Calculated properties

When a neutral Se-on-Te antisite (site 2 of 4) in Hf4SSe3Te4 [Pm] (24-atom cell, from the pure elements) is calculated with rVV10, the E_f is -0.78 eV.
When a neutral O vacancy in Ti5Ge3O [P63/mcm] (36-atom cell, from the pure elements) is calculated with MACE-MPA-0 (machine-learned potential), the E_f is 4.67 eV.
We ran MACE-MPA-0 (machine-learned potential) on a neutral gallium-on-selenium antisite (Ga_Se) (site 2 of 4) in Ga₈TeSe₄S₃ [No. 156] (48-atom cell, μi = μi(pure element)) (remark: doubtful: it includes the strain energy of another functional's geometry) and found that its E_f is 2.54 eV.
When a neutral gold vacancy (V_Au) (next to 8 Au, 3 Ti and 1 Zr) in ZrTiAu₆ [No. 12] (32-atom cell, μi = μi(pure element)) is calculated with DFT (PBEsol), the E_f is 1.37 eV.
When a neutral selenium vacancy (V_Se) (site 2 of 3) in Cd₄HgS₂Se₃ [No. 1] (30-atom cell, μi = μi(pure element)) is calculated with r2SCAN meta-GGA, the E_f is 2.24 eV.
We ran HSE06 hybrid DFT on a neutral Y vacancy in YAuSi [P31m] (27-atom cell, from the pure elements) (remark: doubtful: it includes the strain energy of another functional's geometry) and found that its E_f is 4.28 eV.
When a neutral lanthanum vacancy (V_La) (next to 3 Sb and 3 Te) in La₆BiSb₃Te₂ [No. 2] (36-atom cell, μi = μi(pure element)) is calculated with PET-OMAD-S (machine-learned potential), the E_f is 2.72 eV.
When a neutral selenium vacancy (V_Se) (site 5 of 6) in In₃Ga₅Se₆S₂ [No. 6] (32-atom cell, μi = μi(pure element)) is calculated with MACE-MPA-0 (machine-learned potential) (remark: doubtful: it includes the strain energy of another functional's geometry), the E_f is 1.76 eV.